Computed values

compound & space group & case & theory & result \\
\hline
molybdenum disulphide & - & ultrathin sheet, uniaxially strained in-plane by +1.6%, normal to a shortest lattice vector, remaining dimensions unchanged & DFT-LDA & strain-induced change in total energy 3.243 meV atom⁻¹; in-plane uniaxial stress (+ tensile, − compressive) 2.237 N/m \\
K2PtH6 & Fm-3m & +2.4% biaxial strain in the (110) plane & PET-OMat-S (machine-learned potential) & strain-induced change in total energy 1.617 meV atom⁻¹; average in-plane normal stress (+ tensile, − compressive) 0.682 GPa \\